Simulation summary

| Crystal | Space group | Case | Method | Remark | Result |
|---|---|---|---|---|---|
| wurtzite ZnO | P63mc | F on O's site next to a vacancy of Zn, charge -1, atom: F with 3 Zn at 2.04 to 2.05 Å, part of the defect | r2SCAN ΔSCF | such values missed their lab check, which had only other elements | F 1s XPS chemical shift vs. F on the O site (q = +1) -1.04 eV; initial-state F 1s binding-energy shift with respect to the F_O defect with charge +1 -1.29 eV; F 1s XPS shift due to final-state effects (referenced to fluorine substituting for oxygen in the +1 charge state) 0.25 eV |
| metathesis reaction SiCl4 + SiH4 → SiHCl3 + SiH3Cl in the gas phase | - | - | transition-state theory with Eckart tunneling on r2SCAN-D4//ωB97X-D3(BJ) | not checked against measurements | log₁₀ of the second-order rate constant (cm³ molecule⁻¹ s⁻¹) in the infinite-pressure limit at 100 °C -37.8; log₁₀ of the second-order rate constant (cm³ molecule⁻¹ s⁻¹) in the infinite-pressure limit at 200 °C -32.5; log₁₀ of the second-order rate constant (cm³ molecule⁻¹ s⁻¹) in the infinite-pressure limit at 300 °C -29.1; log₁₀ of the second-order rate constant (cm³ molecule⁻¹ s⁻¹) in the infinite-pressure limit at 400 °C -26.6 |
| amorphous InGaZnO4 of low density (4.75 g/cm³) | - | In atom (neighbours O at 2.09, 2.11, 2.14, 2.14 and 2.29 Å; nearest metal Ga at 3.08 Å; 3.02 Å from the defect) at an O vacancy (charge +1; the missing O was bonded to 1 Ga and 2 Zn; nearest metals Ga at 1.8 Å, Zn at 2.6 Å, Zn at 2.8 Å, In at 3.0 Å and Ga at 3.7 Å) | HSE06 on r2SCAN geometries | a learned potential made the glass; this form is never the stable one in HSE06 | integrated s spin density within the atom's PAW sphere -0.001 electrons; l = 1 projected spin population in the atom's PAW augmentation sphere -0.001 electrons; d-projected spin population within the atomic PAW sphere 0.001 electrons |
| dicobalt hexacarbonyl tert-butylacetylene adsorbed on chlorinated monoclinic HfO2(-111), with 2.3 terminal Cl and 6.9 bridging Cl per nm² | - | coverage 0.76 per nm², intact | RPBE-D3//r2SCAN+rVV10 | not checked against measurements | ΔE_ads (negative means binding) -0.74 eV |
| perovskite BaTiO3 with 4 Sn for Ti in 8 formula units | - | one quasi-random cell, stress-free, space group Cc | r2SCAN+rVV10 | not checked against measurements | effective coordination number (ECN) of titanium 5.2; maximum displacement of titanium atoms from their ideal sites 0.16 Å; average Sn bond length 2.058 Å; shortest Sn bond length 2.027 Å; effective coordination number (ECN) of tin 6; maximum displacement of tin atoms from their ideal sites 0.03 Å |
| BAs | F-43m | antiphase boundary on (110), after sliding sideways from the ideal structure, under 3% compressive strain along the plane's normal, counting the work against that constant stress, repeated every 30 Å | HSE06 on r2SCAN geometries | not checked against measurements | calculated BGN 0.307 eV; ΔE_v relative to the perfect crystal 0.023 eV; conduction-band-edge shift with respect to the defect-free crystal, ΔE_CBM -0.284 eV; calculated band gap of the perfect crystal 1.530 eV |
| two-atom system of uncharged O and Kr in free space | - | lowest electronic state found, spin-unrestricted | scalar-relativistic CCSD(T) | unlike r2SCAN's | net number of unpaired spins at a separation of 0.25 Å 2 |
| Si dangling-bond defect of the Si_2O≡Si type near the interface of Al2O3 on Si(001) | - | 0.6 Å into the Si from interface 1, the upper (001) face of Si against Al2O3, total charge 0, reaction: Si• + H2O → Si-OH + H | r²SCAN | one path at one site in one model; the released atom ends up bonded, not free; an end point may not be fully relaxed; the path dips below its start; not checked against measurements | energy difference between final and initial states, E_f − E_i -0.51 eV |
| vanadium carbide V8C7 | P4_332 | - | rev-vdW-DF2 | - | minimum C-C distance 2.904 Å; minimum C-V distance 1.918 Å; minimum V-V distance 2.836 Å |
| In-Ga-Zn oxide (amorphous, 2:1:1 metal atomic ratio) | - | O atom (bonded to 3 In and 1 Zn; 3.47 Å from the defect) at interstitial H (charge +1; as a hydroxyl; nearest metals In at 2.6 Å, In at 2.8 Å, Ga at 2.8 Å, In at 2.9 Å and Ga at 3.1 Å) | r²SCAN | not checked against measurements; a learned potential made the glass; without the cell's charged background, about 0.2 eV higher per unit of positive charge; with the core hole its sign may differ | initial-state chemical shift of the O 1s binding energy from its mean in the defect-free film 1.16 eV; ΔE_B(O 1s, initial state) with respect to the same site in the defect-free cell 0.13 eV |
| La-doped layered hexagonal Al0.75Sc0.25N (16.7% of cation sites, layers held flat) | - | clamped to the wurtzite phase's (0001) plane at +2% biaxial strain, one quasi-random Al28Sc12La8N48 cell | HSE06 on r2SCAN+rVV10 geometries | not checked against measurements | energy difference from the wurtzite film, E − E_film(wurtzite) 222.8 meV per formula unit |
| bare α-Al2O3(0001) | - | Si atom (bonded to O and 3 C) of intact adsorbed SiMe3(OMe), coverage 0.73 per nm² | HSE06 ΔSCF on r2SCAN+rVV10 geometries | not checked against measurements; at best metastable, as a reacted form is lower | core-level Si 2p3/2 binding-energy shift (relative to Si bonded to O and 3 C in gaseous SiMe3(OMe)) 0.48 eV |
| In-Ga-Zn oxide (amorphous, 1:3:6 metal atomic ratio) | - | O atom (neighbours Ga at 1.82 Å (which has 4 O), Ga at 1.88 Å (3 O), Zn at 1.94 Å (4 O); 2.79 Å from the defect) at an O vacancy holding one H (charge +1; as H on metal; the missing O was bonded to 2 Ga and 2 Zn; nearest metals Ga at 1.8 Å, Ga at 2.3 Å, Zn at 2.3 Å, Zn at 2.5 Å and Zn at 3.2 Å) | HSE06 ΔSCF on r2SCAN geometries | not checked against measurements; a learned potential made the glass; without the cell's charged background, about 0.2 eV higher per unit of positive charge | O 1s core-level binding energy shift relative to the O average in the defect-free film 0.48 eV |
| gas-phase dissociative electron attachment e⁻ + HfCpF → HfCp⁻ + F | - | - | CCSD(T)//ωB97X-D3(BJ) | not checked against measurements; spin-contaminated | thermochemical threshold E_th(0 K) 6.40 eV |
| the gas-phase reaction Cr(CO)5(CNMe) → Cr(CO)5 + CNMe | - | CNMe: methyl isocyanide | a collision-limit estimate on r2SCAN-D4//PBE0-D3(BJ) | not checked against measurements | log10(k∞,max/s⁻¹) at 200 °C -3.5; log10(k∞,max/s⁻¹) at 300 °C 0.4; log10(k∞,max/s⁻¹) at 400 °C 3.1 |
| a single Sb adatom on bare TiN(100) | - | - | transition-state theory on rev-vdW-DF2 with r2SCAN+rVV10's prefactor | the same calculation in r2SCAN+rVV10 missed its lab check on barriers; the program warned about an electronic state | Γ_hop per path in the easiest direction at 25 °C 0.0030 s⁻¹; Γ_hop per path in the easiest direction at 100 °C 3.0 s⁻¹; Γ_hop per path in the easiest direction at 250 °C 8000 s⁻¹; Γ_hop per path in the easiest direction at 400 °C 630000 s⁻¹ |
| hydrogenated amorphous SiCN with 39 atomic percent hydrogen (simulated as Si36N22C28H54) | - | reaction Si-C + H2 → Si-H + H-C of one molecule with one Si-C bond, at one 1.95 Å bond picked for a low transition state, with the attacked Si bonded to 2 N and 2 C, and the leaving C to 1 H and 3 Si at angles of 85°, 108° and 122° to the bond, before the molecule comes | r2SCAN+rVV10 | the glass is a bond-switching model | attacked-Si Bader charge 2.94 e; Bader charge q(C) of the leaving atom -2.07 e |
| Si3Ge (space group P-4m2) with 12.5% of the Ge atoms replaced by Al (1.5×10²¹ cm⁻³) | - | ordered alloy, periodic array of neutral dopants, at the undoped r2SCAN lattice, no spin-orbit coupling | LAK on r2SCAN geometries | not checked against measurements | E_F depth below E_V (undoped host in the RBA, same hole density p) 0.422 eV; DOS at the Fermi level in the rigid-band approximation (undoped host, same hole density) 6e+21 per eV per cm³ |
| hexagonal GaN | - | interstitial N, net spin 1 μB at charge 0 and 0 μB at charge -1 | HISS | - | ΔQ in the one-dimensional configuration coordinate diagram (0/-1) 1.60 amu^½ Å; largest shift in atomic position between the relaxed 0 and -1 charge states 0.13 Å |
| elementary step CH3NCHO* + * → CH3NCO* + H* on Cu(111) | - | - | RPBE//rev-vdW-DF2 | - | activation barrier relative to the adsorbed reactant 1.40 eV |
| gaseous CHBr⁻ | - | doublet, anion of: bromomethylene | ωB97X-D3(BJ) | - | Hirshfeld atomic charge of C -0.54 e; Hirshfeld atomic charge of H -0.06 e; Hirshfeld atomic charge of Br -0.40 e; integrated spin density on the C atom (Hirshfeld partitioning) 0.84; integrated spin density on the H atom (Hirshfeld partitioning) 0.06; integrated spin density on the Br atom (Hirshfeld partitioning) 0.10 |
| decomposition of adsorbed CNH2 to adsorbed NH2 and adsorbed atomic carbon on Al/Co-terminated CoAl(110) | - | - | optB88-vdW//rev-vdW-DF2 | the same calculation in rev-vdW-DF2 missed its lab check | activation barrier relative to the adsorbed reactant 1.44 eV |
| In-Ga-Zn oxide (amorphous, 1:3:2 metal atomic ratio) | - | Zn atom (bonded to 4 O at 1.93 to 2.04 Å), defect-free, quenched sample 1 | r2SCAN with semicore states | such values missed their lab check; a learned potential made the glass | ⁶⁷Zn quadrupolar coupling constant C_Q 33.6 MHz |
| wurtzite BeO | - | substitutional P impurity at the O site, neutral, 1 unpaired electron, 1e20 defects/cm³, averaged over directions | HSE06 (partly with r2SCAN force constants) + T-matrix and Boltzmann transport | the same calculation in r2SCAN missed its lab check; leaves out scattering by the defect's spin or reorientation; the change in the bonds probably reaches beyond the atoms calculated; from a small supercell, whose images affect the defect strongly | k_L (T = 300 K, boundary scattering length 20 nm) 40.4 W/m-K; k_L (T = 300 K, boundary scattering length 100 nm) 78.7 W/m-K; k_L (T = 300 K, boundary scattering length 1000 nm) 117 W/m-K |
| β-Ta2H | - | r2SCAN structure, axes a < b < c | r²SCAN | - | ρ₀λ product along a (constant mean free path approximation) 7.93 ×10⁻¹⁶ Ω m²; (ρ₀λ)_b, constant mean free path 9.72 ×10⁻¹⁶ Ω m²; c-axis ρ₀λ figure of merit in the constant-mean-free-path approximation 9.90 ×10⁻¹⁶ Ω m²; ρ·λ (constant-MFP model, with ρ taken as 3/Tr σ) 9.09 ×10⁻¹⁶ Ω m² |
| B-alloyed AlN in the layered hexagonal phase (layers held flat, 16.7% B on cation sites, ordered in full columns along c) | - | stress-free, Al40B8N48 cell | LDA | not checked against measurements | relative energy with respect to the wurtzite phase 325.3 meV per formula unit |
| ligand substitution in water (C7H4O3²⁻ + [Ru(H2O)6]³⁺ ⇌ [Ru(C7H4O3)(H2O)4]⁺ + 2 H2O) | - | ligand, in any protonation state: salicylate | LC-ωPBE-D3(BJ)/SMD//B3LYP-D4 with no outer waters | the same calculation in ωB97M-V/SMD missed its lab check; the method's mean absolute error on like measurements is 8.8 log units | base-10 logarithm of the binding constant K at 25 °C 38.9 |
| Si-I | - | interstitial Mg atom, charge +2, no free-carrier scattering | PBEsol (partly with r2SCAN force constants) + T-matrix and Boltzmann transport | the same calculation in r2SCAN missed its lab check on dopants that give free carriers | critical defect concentration for a 10% drop in κ_L at room temperature 2.4e+19 cm⁻³; critical defect concentration for a 50% drop in κ_L at room temperature 4.3e+20 cm⁻³ |
| Zn-Ta co-doped wurtzite GaN with 33.3% Zn and 16.7% Ta on the cation sites | - | stress-free, one quasi-random Ga24Zn16Ta8N48 cell, single domain | r²SCAN | not checked against measurements | elastic constant C11 278 GPa; elastic constant C12 125 GPa; elastic constant C13 101 GPa; elastic constant C33 252 GPa; elastic constant C44 70 GPa |
| hydrogenated amorphous silicon carbide (SiC:H) with 42% H (modelled as Si40C44H60) | - | reaction Si-CH3 + HCl → Si-Cl + CH4 of one molecule with one Si-CH3 bond, lowest found in a search over such bonds | rev-vdW-DF2 on r2SCAN+rVV10 geometries | the same calculation in r2SCAN+rVV10 missed its lab check on reaction energies; the glass is a bond-switching model | reaction energy (relative to the gas-phase molecule and pristine glass, by-product in the gas phase, negative if exothermic) -1.31 eV |
| Ge-doped 3C-SiC (F-43m) with 3.12% of the Si sites substituted (1.5×10²¹ cm⁻³) | - | periodic array of neutral dopants, at the undoped r2SCAN lattice, site symmetry -43m | r²SCAN | not checked against measurements | average bond length around Ge 1.957 Å; Ge off-center displacement 0.00 Å; avg. NN bond length of the replaced host atom (undoped) 1.887 Å |
| Ag-doped Σ13 (431)[-111] symmetric tilt grain boundary in bcc Mo | - | one solute atom per 1.01 nm² | r²SCAN | only its sign was checked against measurements | Rice-Wang change in work of separation per solute atom, solute left in its as-cleaved position (negative if embrittling) -0.98 eV; change in work of separation per unit area (solute left in its as-cleaved position) -0.16 J/m^2 |